First-principles data

Calculations on the Ca_Y defect (site 2 of 2) in InO3Y (P63cm) (on 1 of 6 sublattice sites) with HLE17 yield a total magnetization of the cell of 1 Bohr magnetons and a highest spin moment of any atom of 0.122 Bohr magnetons.
Calculations on a neutral H interstitial in Sc5Ge3 (Fmmm) (32-atom cell, Ge-rich) with vdW-DF3-opt2 (remark: doubtful: it includes the strain energy of another functional's geometry) yield a formation energy E_f of -1.2 eV.
Calculations on the (10-10) surface of VMoF6 (R-3) (4.5 Å film) with r2SCAN+rVV10 yield a magnetization M of 0.6 μB per atom.
With r2SCAN, we obtain for ordered TiSi0.5Ge1.5 (Pm) a mass density of 6.062 g/cm^3, a mean nearest-neighbor separation of 2.582 Å, an average nearest-neighbor distance around Si (CN = 8) of 2.641 Å and an average nearest-neighbor distance around Ge (CN = 8) of 2.688 Å.
Calculations on Ga6AlCN6 (C2) (middle pair) with SevenNet-0 (machine-learned potential) yield a pair interaction energy E_int (negative values indicate attraction) of 0.107 eV.
With HSE12s, we obtain for a (001)-cut slab of CdF6Hf (approximately 8 Å thick) a calculated minimum direct band gap of 8.151 eV.
With HSE06, we obtain for a CuSiSr2(11-20) slab (R3m) (t_film = 6.2 Å) (remark: doubtful: it includes the strain energy of another functional's geometry) a specific surface energy of 0.7 J m-2.
Calculations on Br6GeSc6Si2 (C2/m) with rev-vdW-DF2 yield a cell volume per atom of 24 A^3/atom.
Calculations on the P_Se defect in FSeY (Pnma) (on 1 of 8 sublattice sites) with BEEF-vdW yield a calculated largest eigenvalue gap in the neighborhood of the Fermi level of 2.051 eV and a calculated energy separation between the highest filled and lowest empty states of 0.064 eV.
With r2SCAN, we obtain for the neutral V_Sc defect in Bi2K2Sc2Se (I4/mmm) (35-atom simulation cell, with respect to the elemental phases) (remark: doubtful: the cell, or its vacuum, may be too small for this result) a formation energy E_f of 2.1 eV.
With PBEsol, we obtain for Tl2VClF5 (I4mm) a density of states within about 0.4 eV of the Fermi energy of 0.421 states/eV per atom, a spin polarisation of the electronic states near the Fermi level of 98.67 % and a highest spin moment of any atom of 0.949 Bohr magnetons.
Calculations on the Ti_Sn defect in Cu2S4SnZn (I-42m) (on 1 of 5 sublattice sites) with vdW-DF3-opt1 yield a substitution energy E_sub of -2.3 eV.
With r2SCAN+SOC, we obtain for a C2InSnTi4(11-20) slab (P-6m2) (t_film = 4.7 Å) an E_vac − E_F of 3.7 eV.
With r2SCAN, we obtain for neutral vanadium on the palladium site in PdPt2V (P4/mmm) (supercell of 32 atoms) a mean outward NN displacement Δr around the defect of -0.021 Å and a largest host-atom relaxation distance of 0.066 Å.
Calculations on AlInLa4O (I4mm) with r2SCAN yield a mass density of 5.676 g/cm^3, a mean nearest-neighbor separation of 2.802 Å, a unit cell dimension a of 4.886 Å, a cell length c of 17.48 Å, an average nearest-neighbor distance around Al (CN = 9) of 3.388 Å and an average nearest-neighbor distance around In (CN = 9) of 3.502 Å.
Calculations on the (100) surface of FrK2CrO4 (I-42m) (9.6 Å film) with r2SCAN yield an ionization potential (IP) of 2.8 eV.
Calculations on a Mg3Pd4Ta(110) slab (P4/mmm) (t_film = 10.3 Å) with HSE06 (remark: doubtful) yield a density of states within about 0.2 eV of the Fermi energy of 0.375 states/eV per atom.
Calculations on the neutral V_Ga defect (site 1 of 3) in Au3Ba2Ga4Pd (P-4m2) (supercell of 30 atoms) with r2SCAN yield a mean outward NN displacement Δr around the defect of 0.101 Å and a largest host-atom relaxation distance of 0.173 Å.
Calculations on the (010) surface of Ta2Rh3 (Fdd2) (13.1 Å film) with HSE06 yield an E_vac − E_F of 4.5 eV.
With AM05, we obtain for the Cr_Mn defect in F6Mn2Sr (C2/m) (on 1 of 8 sublattice sites) (remark: not the ground state) a total magnetization of the cell of 39 Bohr magnetons and a highest spin moment of any atom of 4.641 Bohr magnetons.
With PBEsol, we obtain for a neutral Co-on-Ga antisite in Co3Ga3Ge (R-3m) (28-atom cell, from the pure elements) a formation energy E_f of 0.9 eV.
With PBEsol, we obtain for a CSb2Ti6(111) slab (Fm-3m) (t_film = 9.6 Å) a density of states within about 0.2 eV of the Fermi energy of 1.180 states/eV per atom.
Calculations on the neutral V_Pt defect in Ba3O4Pt (I4/mmm) (32-atom simulation cell, with respect to the elemental phases) with r2SCAN yield a formation energy E_f of 2.2 eV.
With HSEsol, we obtain for ClF2K (R-3m) a calculated minimum direct band gap of 5.321 eV.